First-principles data

PBEsol gives SrLiAuGeS₂Se₂ (P1, No. 1) a mean distance from Au to its 4 nearest neighbours of 2.637 Å.